Simulation summary

GaN (wurtzite), Ca content 8.33% and Hf content 8.33% of cation sites, (0001) epitaxial film, -2% biaxial strain, alloy modeled by one Ga40Ca4Hf4N48 SQS | PBEsol (remark: not checked against measurements) | ε_11^S (static, ⊥ c) 10.49 | low-frequency dielectric constant for E ∥ c, clamped cell 12.59
wurtzite AlN with Sc on 33.3% of the cation sites, (0001) film at +3% biaxial strain, one quasi-random Al32Sc16N48 cell | LDA (remark: not checked against measurements) | ε_11^S (static, ⊥ c) 10.22 | low-frequency dielectric constant for E ∥ c, clamped cell 18.62
wurtzite-type AlN with scandium substituted on 27.1% of the cation sites, zero external stress, random alloy modelled by one Al35Sc13N48 SQS | r2SCAN+rVV10 | ε_11^S (static, ⊥ c) 9.13 | low-frequency dielectric constant for E ∥ c, clamped cell 12.06
wurtzite-type Al0.83Sc0.17N with gadolinium substituted on 4.17% of the cation sites, zero external stress, random alloy modelled by one Al38Sc8Gd2N48 SQS | LDA | ε_11^S (static, ⊥ c) 9.39 | low-frequency dielectric constant for E ∥ c, clamped cell 11.80
AlN (wurtzite), Zn content 16.7% and Si content 16.7% of cation sites, zero external stress, random alloy modelled by one Al32Zn8Si8N48 SQS | LDA | ε_11^S (static, ⊥ c) 8.83 | low-frequency dielectric constant for E ∥ c, clamped cell 10.05
wurtzite AlN with Gd on 8.33% of the cation sites, (0001) film at 0% biaxial strain, one quasi-random Al44Gd4N48 cell | LDA (remark: not checked against measurements) | ε_11^S (static, ⊥ c) 8.90 | low-frequency dielectric constant for E ∥ c, clamped cell 10.73
wurtzite Al0.83Sc0.17N with O on 6.25% of the anion sites and compensating vacancies on 2.08% of the cation sites, stress-free, one quasi-random Al39Sc8N45O3 cell | LDA | ε_11^S (static, ⊥ c) 8.74 | low-frequency dielectric constant for E ∥ c, clamped cell 12.54
wurtzite Ga0.75Sc0.25N with oxygen substituted on 6.25% of anion sites and a compensating cation-vacancy concentration of 2.08% of cation sites, zero external stress, random alloy modelled by one Ga35Sc12N45O3 SQS | HSE06 (remark: not checked against measurements) | ε_11^S (static, ⊥ c) 9.80 | low-frequency dielectric constant for E ∥ c, clamped cell 12.41
AlN (wurtzite), Li content 4.17% and Ti content 8.33% of cation sites, zero external stress, random alloy modelled by one Al42Ti4Li2N48 SQS | PBEsol | ε_11^S (static, ⊥ c) 9.13 | low-frequency dielectric constant for E ∥ c, clamped cell 11.31
AlN (wurtzite), Sr content 12.5% and Sn content 12.5% of cation sites, zero external stress, random alloy modelled by one Al36Sr6Sn6N48 SQS | PBEsol | ε_11^S (static, ⊥ c) 10.34 | low-frequency dielectric constant for E ∥ c, clamped cell 11.54
wurtzite-type Al0.83Sc0.17N with indium substituted on 4.17% of the cation sites, zero external stress, random alloy modelled by one Al38Sc8In2N48 SQS | r2SCAN+rVV10 | ε_11^S (static, ⊥ c) 8.78 | low-frequency dielectric constant for E ∥ c, clamped cell 10.90
wurtzite-type AlN with yttrium substituted on 33.3% of the cation sites, (0001) epitaxial film, +3% biaxial strain, alloy modeled by one Al32Y16N48 SQS | r2SCAN (remark: not checked against measurements) | ε_11^S (static, ⊥ c) 11.26 | low-frequency dielectric constant for E ∥ c, clamped cell 15.14
AlN (wurtzite), Mg content 16.7% and Si content 16.7% of cation sites, (0001) epitaxial film, -1% biaxial strain, alloy modeled by one Al32Mg8Si8N48 SQS | r2SCAN (remark: not checked against measurements) | ε_11^S (static, ⊥ c) 7.93 | low-frequency dielectric constant for E ∥ c, clamped cell 9.25
GaN (wurtzite), Mg content 8.33% and Sn content 8.33% of cation sites, zero external stress, random alloy modelled by one Ga40Mg4Sn4N48 SQS | LDA (remark: not checked against measurements) | ε_11^S (static, ⊥ c) 10.15 | low-frequency dielectric constant for E ∥ c, clamped cell 11.44
wurtzite-type ZnO with calcium substituted on 8.33% of the cation sites, (0001) epitaxial film, -2% biaxial strain, alloy modeled by one Zn44Ca4O48 SQS | LDA (remark: not checked against measurements) | ε_11^S (static, ⊥ c) 8.78 | low-frequency dielectric constant for E ∥ c, clamped cell 9.50
GaN (wurtzite), Ca content 16.7% and Ta content 8.33% of cation sites, zero external stress, random alloy modelled by one Ga36Ca8Ta4N48 SQS | r2SCAN+rVV10 (remark: not checked against measurements) | ε_11^S (static, ⊥ c) 10.98 | low-frequency dielectric constant for E ∥ c, clamped cell 12.41
wurtzite-type AlN with boron substituted on 16.7% of the cation sites, (0001) epitaxial film, +2% biaxial strain, alloy modeled by one Al40B8N48 SQS | r2SCAN+rVV10 (remark: not checked against measurements) | ε_11^S (static, ⊥ c) 10.22 | low-frequency dielectric constant for E ∥ c, clamped cell 10.24
AlN (wurtzite), Zn content 16.7% and Zr content 16.7% of cation sites, (0001) epitaxial film, -3% biaxial strain, alloy modeled by one Al32Zn8Zr8N48 SQS | PBEsol (remark: not checked against measurements) | ε_11^S (static, ⊥ c) 10.65 | low-frequency dielectric constant for E ∥ c, clamped cell 13.56
wurtzite-type GaN with yttrium substituted on 33.3% of the cation sites, (0001) epitaxial film, -3% biaxial strain, alloy modeled by one Ga32Y16N48 SQS | r2SCAN (remark: not checked against measurements) | ε_11^S (static, ⊥ c) 11.56 | low-frequency dielectric constant for E ∥ c, clamped cell 13.40
wurtzite-type AlN containing 8.33 at.% substitutional phosphorus on an anion basis, Al48P4N44 supercell, zero stress | LDA | ε_11^S (static, ⊥ c) 8.82 | low-frequency dielectric constant for E ∥ c, clamped cell 11.19
w-AlN with 18.8% Zr and 6.25% compensating vacancies on the cation sublattice, zero external stress, random alloy modelled by one Al36Zr9N48 SQS | r2SCAN | ε_11^S (static, ⊥ c) 9.62 | low-frequency dielectric constant for E ∥ c, clamped cell 16.20
wurtzite-type Al0.83Sc0.17N with gadolinium substituted on 16.7% of the cation sites, zero external stress, random alloy modelled by one Al32Sc8Gd8N48 SQS | r2SCAN+rVV10 | ε_11^S (static, ⊥ c) 10.27 | low-frequency dielectric constant for E ∥ c, clamped cell 12.98
w-GaN with 6.25% Si and 2.08% compensating vacancies on the cation sublattice, zero external stress, random alloy modelled by one Ga44Si3N48 SQS | LDA (remark: not checked against measurements) | ε_11^S (static, ⊥ c) 9.85 | low-frequency dielectric constant for E ∥ c, clamped cell 10.75
AlN (wurtzite), In content 12.5% and La content 12.5% of cation sites, zero external stress, random alloy modelled by one Al36In6La6N48 SQS | HSE06 | ε_11^S (static, ⊥ c) 10.62 | low-frequency dielectric constant for E ∥ c, clamped cell 12.83
wz-GaN with Sc on 41.7% of all cation sites, ordered into alternate cation layers along c, Ga28Sc20N48 supercell, zero stress | r2SCAN (remark: not checked against measurements) | ε_11^S (static, ⊥ c) 11.41 | low-frequency dielectric constant for E ∥ c, clamped cell 12.75
wurtzite-type GaN with indium substituted on 16.7% of the cation sites, (0001) epitaxial film, -2% biaxial strain, alloy modeled by one Ga40In8N48 SQS | r2SCAN+rVV10 (remark: not checked against measurements) | ε_11^S (static, ⊥ c) 9.59 | low-frequency dielectric constant for E ∥ c, clamped cell 10.92
wurtzite-type Al0.75Sc0.25N with gallium substituted on 16.7% of the cation sites, (0001) epitaxial film, -2% biaxial strain, alloy modeled by one Al28Sc12Ga8N48 SQS | r2SCAN (remark: not checked against measurements) | ε_11^S (static, ⊥ c) 9.13 | low-frequency dielectric constant for E ∥ c, clamped cell 11.10
AlN (wurtzite), Mg content 8.33% and Zr content 8.33% of cation sites, zero external stress, random alloy modelled by one Al40Mg4Zr4N48 SQS | HSE06 | ε_11^S (static, ⊥ c) 8.52 | low-frequency dielectric constant for E ∥ c, clamped cell 11.15
AlN (wurtzite), Mg content 8.33% and Ti content 8.33% of cation sites, (0001) epitaxial film, +2% biaxial strain, alloy modeled by one Al40Mg4Ti4N48 SQS | r2SCAN (remark: not checked against measurements) | ε_11^S (static, ⊥ c) 8.97 | low-frequency dielectric constant for E ∥ c, clamped cell 11.70
wurtzite AlN with Zn on 8.33% of the cation sites and Hf on 8.33% of the cation sites, stress-free, one quasi-random Al40Zn4Hf4N48 cell | r2SCAN | ε_11^S (static, ⊥ c) 8.58 | low-frequency dielectric constant for E ∥ c, clamped cell 11.41
wurtzite-type Al0.67Sc0.33N with lanthanum substituted on 12.5% of the cation sites, zero external stress, random alloy modelled by one Al26Sc16La6N48 SQS | HSE06 | ε_11^S (static, ⊥ c) 11.67 | low-frequency dielectric constant for E ∥ c, clamped cell 15.46
wurtzite Al0.75Sc0.25N with La on 8.33% of the cation sites, stress-free, one quasi-random Al32Sc12La4N48 cell | LDA | ε_11^S (static, ⊥ c) 11.30 | low-frequency dielectric constant for E ∥ c, clamped cell 15.56